Calculated properties

crystal & space group & system & functional & remark & atomic volume [Å3/atom] \\
\hline
SnSi3C2Ge2 & Cm & -1% uniaxial strain along [001] & SevenNet-l3i5 (machine-learned potential) & doubtful: it relaxed to a cell whose proportions differ from the given one's by over 8% & 16.9 \\